First-principles data

At the PBEsol on r2SCAN geometries level, a Mo<sub>Zr</sub> center in hexagonal ZrB<sub>2</sub> (zirconium diboride) (P6/mmm, no. 191) (remark: not checked against measurements; may not be converged with the cell's size) shows an E<sub>sol</sub>(Mo), μ_Mo = E<sub>bulk</sub>(Mo), μ_Zr = E<sub>bulk</sub>(Zr) of 2.39 eV.

According to transition-state theory on rev-vdW-DF2//r2SCAN+rVV10, the reaction Si3H8(g) → Si2H5* + SiH3* (dissociative adsorption) at the two atoms of one dimer (bare Si and bare Si) on otherwise H-covered Si(001) with a (2×1) reconstruction (2.36 nm² cell) (remark: r2SCAN+rVV10 missed its lab check on barriers; a lower path may exist) has a log10 of the reaction rate per free site in s⁻¹ from the gas at 1 Torr and 400 °C of 0.2, a log10 of the reaction rate per free site in s⁻¹ from the gas at 1 Torr and 600 °C of 0.4, a log10 of the reaction rate per free site in s⁻¹ from the gas at 1 Torr and 800 °C of 0.5, a log10 of the reaction rate per free site in s⁻¹ from the gas at 1 Torr and 1000 °C of 0.6, a log10 of the rate constant in s⁻¹ from the adsorbed state at 400 °C of 8.8 and a log10 of the rate constant in s⁻¹ from the adsorbed state at 600 °C of 9.8.

According to hybrid DFT (HSE06), an O vacancy (charge +1; the missing O was bonded to 2 In and 1 Ga; nearest metals Ga at 1.9 Å, In at 2.2 Å, In at 2.3 Å, Zn at 2.9 Å and In at 3.7 Å) in non-crystalline In–Ga–Zn oxide with [In]:[Ga]:[Zn] = 1:2:1 (remark: not checked against measurements; a learned potential made the glass) has an E(q) − [E(q+1) + E(q−1)]/2 (positive means charge state q is never stable) of 0.17 eV.

According to HSE06 + a hydrogenic model with r2SCAN's band mass, a Gd<sub>W</sub> center in 2H-tungsten disulfide (P6<sub>3</sub>/mmc, no. 194) (remark: the carriers may be the host's own; not converged with the cell's size; not checked against measurements; 4f levels left out) has a (0/1-) thermodynamic transition level above the valence band edge of 0.09 eV and a (0/1-) thermodynamic transition level below the conduction band edge of 1.50 eV.

According to DFT (r2SCAN), S replacing Si at a (110) twin boundary in NiSi (MnP-type) (1.47 solute atoms per nm²) (remark: not checked against measurements) has an E<sub>seg</sub> at the most stable site vs. the same site type in bulk NiSi (negative if bound) of -0.30 eV.

According to rev-vdW-DF2, the transition state for diffusion of O into the Rh(100) surface (the most weakly bound atom of an adsorbed layer of 10.4 O atoms/nm² (6 per cell), with the others left on the surface, between its most stable site on the surface and that up to 2.15 Å deep) (remark: the layer reconstructs the surface, and other reconstructions may be lower) has a maximum displacement d<sub>max</sub> of any host atom in response to all O in the supercell of 1.56 angstrom and an O-induced host strain energy (supercell total for all O atoms) of 2.39 eV.

At the ωB97M-V//ωB97X-D3(BJ) level, the gas-phase dissociation Sn(CH2tBu)Cl3⁻ → SnCl3 + CH2tBu⁻ (remark: not checked against measurements) shows an energy of dissociation at 0 K of 4.51 eV.

According to scalar-relativistic PBE0, the isolated neutral P–Sb diatomic system (lowest electronic state found, relative to the separate atoms) (remark: not checked against measurements) has a two-body interaction energy at 2.2 Å separation of -3.423 eV.

At the HSE06 on r2SCAN geometries level, a Ga atom (neighbours O at 1.83, 1.83 and 1.89 Å; nearest metal Ga at 3.03 Å; 1.91 Å from the defect) with the most spin in its sphere at an O vacancy (charge +1; the missing O was bonded to 3 Ga; nearest metals Ga at 1.8 Å, Ga at 1.9 Å, Ga at 2.5 Å, Zn at 3.1 Å and Ga at 3.4 Å) in Ga-Zn-O in the amorphous phase (Ga:Zn at. ratio 5:1) (remark: not checked against measurements; a learned potential made the glass; this method's Ga and In couplings were 30 to 70% too small in two measured radicals; the isotropic part lacks core polarization; this form is never the stable one in HSE06) shows an isotropic ⁶⁹Ga hyperfine interaction A<sub>iso</sub> of 1963 MHz, a smallest-magnitude principal component of the ⁶⁹Ga HFC tensor of 1892 MHz, an intermediate-magnitude principal value of the ⁶⁹Ga hyperfine tensor of 1894 MHz and a gallium-69 principal hyperfine parameter A of largest magnitude of 2103 MHz.

At the r2SCAN-D4//ωB97X-D3(BJ) level, the vapor-phase conversion of TaF<sub>5</sub> to Ta(N(CH<sub>3</sub>)<sub>2</sub>)F<sub>4</sub> by protonolysis with HN(CH<sub>3</sub>)<sub>2</sub> (byproduct HF) (remark: the same calculation in ωB97M-V missed its lab check on activation energies; the saddle lies below the separated products) shows an enthalpy barrier at 298 K with respect to the free reactants on the singlet potential energy surface of 40.5 kJ/mol.

According to B3LYP-D4/C-PCM, the intermediate in the aqueous oxidation of the Si-Si bond of SiF3-Si(SiH3)3 (a cluster model of silicon) by H2O2 (3 further explicit waters, etchant at 1 mol/L, multistep oxidation; at this point: adduct) has a Si–Si distance to the leaving group of 2.362 angstrom, a Si–O bond distance (new bond) of 1.802 angstrom and a ∠(new bond, bond to LG) of 86 °.

According to rev-vdW-DF2, H<sub>2</sub> adsorbed on Ir(111) with a precoverage of 2.9 CH<sub>2</sub>CHCH<sub>2</sub> nm⁻² (1.03 nm² cell) has a d(H–H) in the adsorbate of 0.76 angstrom.

At the harmonic transition-state theory on r2SCAN+rVV10//rev-vdW-DF2 level, Cl abstraction from adsorbed SiCl<sub>3</sub>OC(CH<sub>3</sub>)(CHC(CH<sub>3</sub>)(O)), giving SiCl<sub>2</sub>OC(CH<sub>3</sub>)(CHC(CH<sub>3</sub>)(O))* + Cl*, on Si-terminated CoSi<sub>2</sub>(111) (remark: the same calculation in rev-vdW-DF2 missed its lab check on barriers; a lower, chelated state may have been missed) shows a log10 of the forward rate constant in s⁻¹ at 200 °C of 0.3, a log10 of the forward rate constant in s⁻¹ at 300 °C of 2.5 and a log10 of the forward rate constant in s⁻¹ at 400 °C of 4.0.

At the DFT (r2SCAN) level, Zn migration along the Σ9 (221)[1-10] symmetrical tilt grain boundary in fcc Al (remark: this method missed its lab check) shows a total activation energy for diffusion along [1-10] of 0.79 eV, a total activation energy for diffusion along [11-4] of 0.98 eV, a change in diffusion activation energy from bulk to boundary (direction of lowest activation energy) of -0.61 eV and an activation energy in the easiest direction minus the bulk value, plus the segregation energy of -0.76 eV.

According to hybrid DFT (HSE06), a V<sub>Si</sub> center in zinc blende Si<sub>0.5</sub>Ge<sub>0.5</sub> (an ordered alloy, charge -1, spin 3/2, about Td symmetry, nucleus: Ge with 4 Si at 2.40 to 2.41 Å, 4.07 Å from the atom with the most spin, mean of 12 alike) (remark: the isotropic part lacks core polarization) has an isotropic component of the germanium-73 hyperfine tensor of -3.28 MHz and a ⁷³Ge dipolar hyperfine constant T (A∥ = a<sub>iso</sub> + 2T) of -0.66 MHz.

According to r2SCAN+rVV10//rev-vdW-DF2, Mo–ligand bond scission in Mo(N(CH<sub>3</sub>)<sub>2</sub>)* forming Mo* and N(CH<sub>3</sub>)<sub>2</sub>* on Mo<sub>5</sub>Si<sub>3</sub>(110) with Si termination (remark: the same calculation in rev-vdW-DF2 missed its lab check) has an activation energy (E<sub>a</sub>) relative to the adsorbed reactant state of 1.45 eV.

According to DFT (r2SCAN), a S<sub>O</sub> center in α-alumina (R-3c, no. 167) (net spin 1 μB at charge +5 and 0 μB at charge +4) (remark: it has rearranged away from the named sites; an unsure charge correction) has a configuration-coordinate difference ΔQ between the q = +5 and q = +4 equilibrium geometries of 2.22 amu^½ Å and a maximum atomic displacement between charge states +5 and +4 of 0.28 angstrom.

According to r2SCAN+SOC + Boltzmann transport with a constant mean free path, rhombohedral KS<sub>2</sub>Zr (R-3m, no. 166) (r2SCAN structure) (remark: not checked against measurements; the lattice has imaginary phonons at 295 K in one or more functionals) has a relative resistivity change in a transverse magnetic field (orbital effect, averaged over three axes, B times mean free path of 100 T nm) of 0.28 %, a relative resistivity change in a transverse magnetic field (orbital effect, averaged over three axes, B times mean free path of 1000 T nm) of 19 %, a three-axis-averaged longitudinal orbital magnetoresistance at Bλ = 100 T·nm of 0.087 % and a three-axis-averaged longitudinal orbital magnetoresistance at Bλ = 1000 T·nm of 6.4 %.

According to r2SCAN with semicore states, an In atom (bonded to 6 O at 2.04 to 2.48 Å) in non-crystalline In–Ga–Zn oxide with [In]:[Ga]:[Zn] = 5:1:3 (defect-free, quenched sample 4) (remark: such values missed their lab check, which had only other elements; a learned potential made the glass; the sign means little, as η is near 1) has a ¹¹⁵In nuclear quadrupole coupling constant (C_Q) of -355 MHz.

According to r2SCAN-D4//ωB97X-D3(BJ), the gas-phase dissociative electron attachment e⁻ + Zr(OtBu)2 → Zr(OtBu) + OtBu⁻ (remark: not checked against measurements) has a thermochemical threshold at 0 K of 3.29 eV.

At the a mean-field microkinetic model on rev-vdW-DF2 (worse than guessing on published processes) level, the CpCo(CO)2/purge/Al(CH<sub>3</sub>)<sub>3</sub>/purge/H<sub>2</sub>/purge cycle for thermal CoAl ALD on the Al/Co-terminated CoAl(110) substrate (doses: 10 Pa for 2 s then 100 Pa for 10 s then 100 Pa for 10 s, with 5 s purges) (remark: this model missed its lab check; the model has no sink for the precursor's carbon, so any that stays limits growth; no growth of CoAl, with solid C favoured; that may be false, as this functional puts deposition too far uphill; not yet steady) shows a net number of Al atoms deposited per unit area per cycle at 200 °C of 0.0056 atoms/nm², a net number of Co atoms deposited per unit area per cycle at 200 °C of 0.0056 atoms/nm², a net number of Al atoms deposited per unit area per cycle at 300 °C of 0.00 atoms/nm² and a net number of Co atoms deposited per unit area per cycle at 300 °C of 0.00 atoms/nm².

At the hybrid DFT (HSE06) level, a N<sub>i</sub> center in alpha-germanium telluride (R3m, no. 160) shows a shortest N–Ge bond length, q = -1 of 1.90 angstrom and a shortest N–Ge bond length, q = -3 of 1.94 angstrom.

According to DFT (r2SCAN), an In atom (bonded to 5 O; 3.46 Å from the defect) at interstitial H (charge -1; as H on metal; nearest metals Zn at 1.7 Å, Zn at 1.8 Å, In at 2.1 Å, In at 3.1 Å and In at 3.3 Å) in non-crystalline In–Ga–Zn oxide with [In]:[Ga]:[Zn] = 2:1:1 (remark: not checked against measurements; a learned potential made the glass; usually not the lowest form at this charge; without the cell's charged background, about 0.2 eV higher per unit of positive charge; with the core hole its sign may differ) has an initial-state In 1s core-level binding energy shift relative to the In average in the defect-free film of 0.05 eV and an initial-state In 1s core-level binding energy shift relative to the same atom in the defect-free structure of -0.05 eV.

According to ωB97X-D3(BJ), the transition state of the gas-phase protolysis Pt(MeCp)(CH3)3 + HCOOH → Pt(HCOO)(MeCp)(CH3)2 + CH4 (singlet path, step 1 of 2) has a modulus of the imaginary frequency ω‡ of 423 cm⁻¹, a r(Pt–H) for the extra bond linking the two reactants of 1.89 angstrom, a Pt-H Mayer bond order (extra bond between the reactants) of 0.18 and a Hirshfeld partial charge summed over the first reactant's atoms of 0.51 e.

At the ωB97M-V//ωB97X-D3(BJ) level, the gas-phase dissociative electron attachment e⁻ + IrOBr → IrBr⁻ + O (remark: not checked against measurements; a ground state's spin is unsure) shows a thermochemical threshold at 0 K of 2.98 eV.

At the DFT (r2SCAN) level, the (0001) I1 intrinsic stacking fault in hexagonal CdS (cadmium sulfide) (P6<sub>3</sub>mc, no. 186) (under 2% compressive biaxial strain in the plane, repeated every 52 Å) (remark: not checked against measurements) shows a calculated decrease in band gap of 0.006 eV, a valence-band offset relative to the perfect crystal (positive when the edge is higher) of 0.001 eV and a ΔE<sub>c</sub> relative to the perfect crystal (positive = higher in energy) of -0.005 eV.

At the r2SCAN+rVV10 level, an isolated Ru adatom on Cu(100) covered with 0.25 ML of O (remark: functionals disagree on its spin; the added element's arrangement is assumed) shows a nearest O neighbor distance in the transition-state geometry of the most favorable hop of 1.83 angstrom, a vertical distance above the clean surface's outermost atom at the saddle of the minimum-barrier hop of 1.05 angstrom, a Bader charge in the transition state (TS) of the easiest hop of 0.48 e and a magnitude of the Hirshfeld atomic spin population N↑ − N↓ of the adatom at the easiest hop's saddle point of 2.17 μB.

At the rev-vdW-DF2//r2SCAN+rVV10 level, an inhibitor layer of octylphosphonic acid (bound by OctPO3H2 + OH* → PC8H18O3* + H2O) on a-SiO<sub>2</sub> (4.1 OH/nm²) (1.45 nm² cell) (remark: r2SCAN+rVV10 missed its lab check on layers' densities and losses; one patch of a glass that a learned potential made; the slab has a lower form) shows a saturation density of molecules, until sites are exhausted or further molecules bind over 0.6 eV more weakly than the first of 2.8 molecules per nm².

At the hybrid DFT (HSE06) level, O-deficient site (V_O) with added N close to the a-Al<sub>2</sub>O<sub>3</sub>/a-InGaZnO<sub>4</sub> interface (1.2 Å into the amorphous Al2O3 from interface 1) (remark: one site in one model; a metastable level; the glass itself may hold the carrier; includes a wider rearrangement of the stack; this method missed its lab check) shows a (+1/0) charge transition level above the VBM of amorphous InGaZnO<sub>4</sub> of 0.60 eV.

At the ωB97X-D3(BJ) level, gaseous Ti(NH2)(NMe2)2 (name: amidobis(dimethylamido)titanium) shows a min. Ti-N distance (centre to ligand) of 1.906 angstrom, a longest Ti–N distance from the central atom to a ligand of 1.928 angstrom, a smallest N–Ti–N valence angle of 119 ° and a maximum N–Ti–N valence angle of 121 °.

At the hybrid DFT (HSE06) level, N on O's site in amorphous In-Ga-Zn oxide (In:Ga:Zn = 3:1:2) (at an O site originally bonded to Zn at 1.93 Å, Zn at 1.94 Å, In at 2.05 Å) (remark: a learned potential made the glass; not checked against measurements, and a related check on crystals missed; one site in one model) shows an incorporation energy of ½N<sub>2</sub> into the O vacancy (initial charge 0, final charge -1, Fermi energy at the CBM, negative if exothermic) of 1.01 eV and an incorporation energy of ½N<sub>2</sub> into the O vacancy (initial charge +2, final charge -1, Fermi energy at the CBM, negative if exothermic) of 0.80 eV.

According to r2SCAN-D4/SMD//B3LYP-D4 with 12 explicit outer waters, the ionization equilibrium [MoO<sub>2</sub>(O<sub>2</sub>)(OH)]⁻ ⇌ H⁺ + [MoO<sub>3</sub>(O<sub>2</sub>)]²⁻ in water (ligand, in any protonation state: peroxide) (remark: the same calculation in ωB97M-V/SMD missed its lab check; the method's mean absolute error on like measurements is 2.6 log units) has a pK_a at 25 °C of 5.9.